crystal, space group, system, method, remark, electrical resistivity at 300 K [micro-ohm cm]
B2Ni2Ta, I4/mmm, -, r2SCAN, -, 12.6
B2 rhodium aluminide, Pm-3m, -, r2SCAN, -, 4.2
Cu4GaSc, Cmmm, -, PBEsol, -, 14.0
Ba2GePd, R3m, -, r2SCAN, -, 51.9
ordered Hf0.5Zr1.5CN, Pmmm, lattice fixed to that of HfTi3C2N2, PBEsol, -, 7.4
Nb2Si6W, C222, -, PBEsol, -, 41.0
AsBaRu, P4/nmm, -, r2SCAN, -, 56.6
Mo2W7, P-3m1, lattice fixed to that of Ti2W7, PBEsol, -, 5.9
D019 Ir3W, -, -, r2SCAN, -, 18.2
ordered Zr2Si0.5Sn0.5, I422, -, PBEsol, -, 26.5
Zr3NiAgCuAl3, P-6, -, r2SCAN, doubtful, 98.3
Al9IrMo2, P312, -, PBEsol, -, 49.7